Simulation summary

Within r²SCAN, a single N atom inserted into amorphous Ru70Ta30 (in one cell, at the highest saddle of the easiest endless path, with nearby atoms Ru 1.99, Ru 2.07, Ru 2.07, Ta 2.09, Ta 2.09, Ta 2.66 Å away, without zero-point energy) (remark: not checked against measurements; for H in metallic glasses such barriers are mostly above the measured ones; a learned potential made the glass) is found to have an activation energy of permeation (per atom, from N2 gas) of 0.29 eV and an activation energy of diffusion of 1.77 eV.
Within RPBE on rescaled r²SCAN geometries, a single S atom inserted into amorphous WN (in one cell, at the highest saddle of the easiest endless path, with nearby atoms N 2.31, W 2.33, W 2.36, N 2.39, W 2.42, N 2.57, N 2.59, W 2.64, W 2.84 Å away, without zero-point energy) (remark: not checked against measurements; an unconverged hop may be higher; for H in metallic glasses such barriers are mostly above the measured ones; a learned potential made the glass) is found to have an activation energy of permeation (per atom, from triplet S2 gas) of 3.58 eV and an activation energy of diffusion of 4.43 eV.
a single H atom inserted into amorphous Ta50Si20N30 (single periodic cell, highest barrier point of the easiest cell-spanning diffusion path, surrounded by Si at 1.53 Å, Ta at 2.23 Å, Ta at 2.41 Å, static energies without ZPE) was studied in r²SCAN (remark: not checked against measurements; for H in metallic glasses such barriers are mostly above the measured ones; a learned potential made the glass), where its activation energy of permeation (per atom, from H2 gas) equals 0.98 eV and its activation energy of diffusion equals 1.20 eV.
a single N atom inserted into amorphous Ti35Si22N43 (in one cell, at the highest saddle of the easiest endless path, with nearby atoms Si 1.74, Ti 2.12, Ti 2.19, Ti 2.26, Ti 2.46 Å away, without zero-point energy) was studied in r²SCAN (remark: not checked against measurements; exchange with the host's own atoms wasn't searched, and may be easier; for H in metallic glasses such barriers are mostly above the measured ones; a learned potential made the glass), where its activation energy of permeation (per atom, from N2 gas) equals -0.06 eV and its activation energy of diffusion equals 2.46 eV.